LiCaZn₄Ga₂Al₂ (C222)
functional: PBEsol
remark: doubtful: the cell and its end members may not have kept one structure
energy relative to the composition-weighted average of CaZn₂GaAl and LiZn₂GaAl in their I-4m2 forms: 4.858 meV atom⁻¹